Calculated properties

Sc3MoB7 (Cmcm, No. 63) / r²SCAN / calculated band gap 0.00 eV
tricalcium diphosphide (P-3m1, No. 164) / HSE / calculated band gap 1.95 eV
RaRhIrO6 (P312, No. 149) / HSE / calculated band gap 0.26 eV
MgZrAl (P-62m, No. 189) / r²SCAN / calculated band gap 0.00 eV
BiMnGeO5 (C2/c, No. 15) / r2SCAN+U / calculated band gap 1.77 eV
olivine-type lithium zinc chloride / HSE / calculated band gap 6.27 eV
K2TlInCl6 (R3, No. 146) / HSE / calculated band gap 3.94 eV
Ba3CaRe2O9 (P-3m1, No. 164) / HSE / calculated band gap 1.02 eV
BaAu2Te2 (Pnma, No. 62) / HSE / calculated band gap 0.84 eV
Na2CuHgBr6 (P1) / HSE / calculated band gap 1.99 eV
YNbNi2Sn2 (Pmn2_1, No. 31) / HSE / calculated band gap 0.50 eV
Ra2EuNbO6 (Fm-3m, No. 225) / r²SCAN / calculated band gap 0.70 eV
Te2SO7 (Pmn2_1, No. 31) / HSE / calculated band gap 4.45 eV
Cs2Pb2NpS6 (C2/m, No. 12) / HSE / calculated band gap 1.40 eV
C16H18Cu4I4N6 (P-1, No. 2) / HSE / calculated band gap 1.85 eV
Hf3Ru2Cu (P4/mmm, No. 123) / r²SCAN / calculated band gap 0.00 eV
C20H13NO2 (P21) / HSE / calculated band gap 2.76 eV
BaCrF6 (C2/m, No. 12) / r2SCAN+U / calculated band gap 1.07 eV
Na3CdIn3Cl8 (R-3m, No. 166) / HSE / calculated band gap 3.10 eV
Ce2UNpN4 (P2/m) / HSE / calculated band gap 0.00 eV
Sr2CoPtO6 (P2_1/c, No. 14) / HSE / calculated band gap 0.41 eV
La2Ti4O11 (C2/c, No. 15) / HSE / calculated band gap 4.87 eV
o'-phosphoric anhydride (Pnma, No. 62) / HSE / calculated band gap 7.44 eV [measured: P2O5 (amorphous): optical gap 8.6 eV (UV absorption edge)]
NaMn(SO4)2 (P-1) / HSE / calculated band gap 2.71 eV
Pr4O3Br4 (Pmm2, No. 25) / HSE (remark: 4f levels left out) / calculated band gap 1.32 eV
NdCrAsO (P4/nmm, No. 129) / HSE (remark: 4f levels left out) / calculated band gap 0.00 eV
ordered ScTe0.5Se0.5 (P-6m2, No. 187) / HSE / calculated band gap 0.00 eV
CaCrTi(PO4)3 (R3c) / r2SCAN+U / calculated band gap 2.58 eV
Rb2LiPaTe4 (P2/m, No. 10) / HSE / calculated band gap 1.64 eV
KTl(SeH)2 (I4/m, No. 87) / HSE / calculated band gap 2.44 eV
Cs2Hg2CrBr4 (I4/mmm, No. 139) / r2SCAN+rVV10 / calculated band gap 1.01 eV
CmP3O9 (C222_1, No. 20) / HSE / calculated band gap 7.23 eV